DFT results

With PBEsol, we obtain for a (010) slab of HfPtSi<sub>2</sub> (hafnium platinum silicide) (Pmc2<sub>1</sub>) (13.6 Å thick layer) a surface energy γ of 2.67 J/m².
Calculations on a BeZn<sub>3</sub>S<sub>3</sub>Se(11-20) slab (R3m) (3.8 Å thick layer) with LDA yield an IP of 6.36 eV.
Calculations on a rhombohedral Bi(11-20) slab (R-3m) (6.9 Å thick layer) with PBE yield an average nearest-neighbor distance ⟨d<sub>NN</sub>⟩ of 2.948 Å, a slab thickness between the outermost nuclei of 4.291 Å and a shortest interatomic distance of 2.856 Å.
With LDA, we obtain for Zn2CdSn3O6 (Cm) (remark: doubtful: it includes the strain energy of another functional's geometry) an E<sub>f</sub> of -1.49 eV per atom.
With PBE, we obtain for an In<sub>4</sub>AlP<sub>4</sub>Sb(010) slab (Cm) (8.4 Å thick layer) a calculated energy gap of 1.26 eV.
Calculations on bismuth substituting for germanium (site 1 of 3) in Ge<sub>3</sub>SiO<sub>8</sub> (Pmmm) (1/9 substitution) with PBE+D3 (remark: doubtful) yield a net spin magnetisation per cell of 0.070 μ_B and a maximum local spin moment of 0.017 μ_B.
With HSEsol, we obtain for a (010) slab of Na<sub>2</sub>Ag<sub>3</sub>Cl<sub>5</sub> (sodium silver chloride) (C2/m) (3.9 Å thick layer) an electron affinity of 2.52 eV.
Calculations on a neutral titanium-on-phosphorus antisite in RbTiPBr<sub>2</sub> (P-6m2) (35-atom supercell) with LDA yield an electronic DOS in a window of about ±0.4 eV centered on the Fermi energy of 0.467 states/eV per atom.
With PBE, we obtain for the (11-20) surface of GaAlPSb (R3m) (4.1 Å film) an electron affinity of 3.68 eV.
With PBEsol, we obtain for antimony substituting for selenium in chalcopyrite AgGaSe<sub>2</sub> (I-42d) (6.25% Sb substitution) a maximum local spin moment of 0.167 μ_B.
Calculations on Al<sub>4</sub>AsP<sub>3</sub> (P-43m) with PBEsol yield an E<sub>f</sub> of -0.53 eV per atom.
Calculations on a (111) slab of Ru<sub>2</sub>P (ruthenium phosphide) (Fm-3m) (15.8 Å thick layer) with r2SCAN yield a work function φ of 4.69 eV.